Compound	Case	Theory	Remark	Result
isolated system of one neutral scandium atom and one neutral hafnium atom	lowest-lying electronic state obtained	scalar-relativistic r2SCAN	-	highest occupied one-electron energy level at an internuclear separation of 1.3 Å -2.80 eV; highest occupied one-electron energy level at an internuclear separation of 1.4 Å -2.66 eV; highest occupied one-electron energy level at an internuclear separation of 1.5 Å -2.70 eV; highest occupied one-electron energy level at an internuclear separation of 1.6 Å -2.54 eV; highest occupied one-electron energy level at an internuclear separation of 1.8 Å -2.67 eV; highest occupied one-electron energy level at an internuclear separation of 2 Å -2.86 eV
amorphous HfO2 on monolayer WSe2	O atom (bonded to 2 Hf at 1.93 to 1.99 Å with an angle of 109°; 0.0 Å from the defect's centre; 1.5 Å into the amorphous HfO2 from the interface) at an O dangling bond (backed by two Hf) (charge -1; 1.5 Å into the amorphous HfO2 from the interface) in a stack	r2SCAN ΔSCF on HSE06+D3(BJ) geometries	atoms' shifts narrowly missed their lab check; one small model of the interface	ΔEB(O 1s) relative to the same atom in the defect-free system -2.58 eV